[a dielectric-dependent hybrid with spin–orbit coupling] LaScO3/LaIn0.5Lu0.5O3 heterojunction (substrate: LaIn0.5Lu0.5O3(001)): hole barrier from the first layer into the second = -0.210 eV, calculated first layer's gap = 5.986 eV, calculated second layer's gap = 5.838 eV
[r2SCAN+rVV10 with HSE06 band edges] cubic Be2C(111)/trigonal Ge2Sb2Te5(0001) interface: valence offset (film less substrate) = -0.12 eV, conduction offset (film less substrate) = 1.45 eV
[r2SCAN+rVV10] MoSe2/antimonene vdW heterojunction: binding energy = 13.98 meV/Å², spacing = 3.669 Å, interface dipole = 0.052 eV
[r2SCAN+rVV10 with HSE06 band edges] R-3c Ga2O3(01-12) on Pna21 ZnGeN2(010): valence offset (film less substrate) = -1.59 eV, conduction offset (film less substrate) = -0.22 eV
[r2SCAN+rVV10 with HSE06 band edges] film of monoclinic Cu6Sn5(100) on cubic ZrO2(110) (remark: this method failed a lab check: a barrier's change between two metals on one substrate): electron barrier = 1.36 eV, hole barrier = 3.63 eV
[r2SCAN+rVV10] Pnma PtSi(100) on Pm-3m TiRu(100): work of separation = 4.42 J/m², shortest distance across = 2.33 Å, contact potential = 0.96 eV
[r2SCAN] Sc5Pb3 on AlGaN2(0001): interface energy = 0.21 J/m²
[r2SCAN+rVV10 with HSE06 band edges] Pna21 ZnCl2(010) on P63/mmc Sc2O2S(0001): valence offset (film less substrate) = -1.71 eV, conduction offset (film less substrate) = 0.61 eV
[dielectric-dependent PBE0] a-Y0.6Nb0.4O1.9 deposited on GaAs (remark: a learned potential made the glass; this method failed its lab check): calculated insulator gap = 5.686 eV
[r2SCAN+rVV10 with HSE06 band edges] film of cubic TmAu(111) on tetragonal LuPO4(110) (remark: this method failed a lab check: a barrier's change between two metals on one substrate; 4f levels left out): electron barrier = 2.70 eV, hole barrier = 5.59 eV
[r2SCAN+rVV10 with dielectric-dependent hybrid r2SCAN band edges] tetragonal ZnSnP2(101)/tetragonal CdSiAs2(101) interface, lattice match 2 (remark: not checked against measurements): valence offset (film less substrate) = -0.15 eV, conduction offset (film less substrate) = 0.09 eV
[r2SCAN with HSE06 band edges] MgCu2 on InAlP2(001) (remark: this method failed its lab check): electron barrier = 0.88 eV, hole barrier = 1.35 eV
[r2SCAN+rVV10] cubic MgAu(110)/tetragonal MgF2(110) interface: shortest distance across = 2.03 Å, interface dipole = 0.06 eV
[HSE06 with spin–orbit coupling] Zn0.4375Mg0.5625Se0.3125Te0.6875/InAs0.25P0.4375Sb0.3125 heterojunction (substrate: GaSb(110)) (remark: this method failed a lab check: barrier for electrons): electron barrier from the first layer into the second = -1.122 eV
[r2SCAN+rVV10] cubic NdMg2(110)/TiSi2(021) [Cmcm] interface: work of separation = 2.51 J/m², shortest distance across = 2.59 Å, contact potential = -1.67 eV
[r2SCAN with hybrid band edges] a-Nb0.9Al0.1O2.4 deposited on GaN (remark: a learned potential made the glass; this method failed a lab check: barrier for electrons): electron barrier = 0.795 eV